formula  space group  case  functional  result
WPd2  Immm  +3% biaxial strain in the (001) plane, other dimensions held  HSE06  lowest q = 0 optical phonon frequency ν_opt (minus sign if imaginary) 98.09 cm^-1
Ba2TlSbO6  I4/m  -  LDA  lowest q = 0 optical phonon frequency ν_opt (minus sign if imaginary) 34.78 cm^-1
MoCo  P4/mmm  -  vdW-DF2  lowest q = 0 optical phonon frequency ν_opt (minus sign if imaginary) 151.2 cm^-1
Y2ScInN4  P4/mmm  +3% biaxial strain in the (001) plane, other dimensions held  MACE-MPA-0 (machine-learned potential)  lowest q = 0 optical phonon frequency ν_opt (minus sign if imaginary) -193.2 cm^-1
NaLi3B2F10  C2/m  -  HISS  lowest q = 0 optical phonon frequency ν_opt (minus sign if imaginary) -83.97 cm^-1
VWO5  Amm2  -  MACE-MPA-0 (machine-learned potential)  lowest q = 0 optical phonon frequency ν_opt (minus sign if imaginary) -452.2 cm^-1
Al2In2PAsSb2  Fmm2  -2% uniaxial strain along [100]  HSEsol  lowest q = 0 optical phonon frequency ν_opt (minus sign if imaginary) 63.28 cm^-1
Cs2Al2P2S  C2/m  +2% biaxial strain in the (001) plane, other dimensions held  HSE12s+SOC  lowest q = 0 optical phonon frequency ν_opt (minus sign if imaginary) 48.30 cm^-1
Y5SbBi4  Immm  -  r2SCAN  lowest q = 0 optical phonon frequency ν_opt (minus sign if imaginary) 45.13 cm^-1
CrIr3  Pm-3m  -  optB88-vdW  lowest q = 0 optical phonon frequency ν_opt (minus sign if imaginary) 117.5 cm^-1
CsCdClBr2  P21/m  -  r2SCAN  lowest q = 0 optical phonon frequency ν_opt (minus sign if imaginary) 34.96 cm^-1; ⟨ε_∞⟩ 3.049; long-wavelength refractive index n_∞ averaged over polarisation directions 1.746
FeCuP  P4/nmm  -  PBEsol  lowest q = 0 optical phonon frequency ν_opt (minus sign if imaginary) 76.52 cm^-1
NbWMoC3  Cm  -  PBEsol  lowest q = 0 optical phonon frequency ν_opt (minus sign if imaginary) 193.7 cm^-1; electron-phonon interaction constant lambda 0.439; electron mean free path (EMFP) at room temperature 5.607 nm
TaNi3  Pm-3m  -  HSE12  lowest q = 0 optical phonon frequency ν_opt (minus sign if imaginary) 125.8 cm^-1
Sr3PbSe4  P4/mmm  -  r2SCAN  lowest q = 0 optical phonon frequency ν_opt (minus sign if imaginary) 10.57 cm^-1; ⟨ε_∞⟩ 6.803; long-wavelength refractive index n_∞ averaged over polarisation directions 2.608
MnCo2Ga3  P4/mmm  -3.6% biaxial strain in the (110) plane  PBEsol  lowest q = 0 optical phonon frequency ν_opt (minus sign if imaginary) 106.6 cm^-1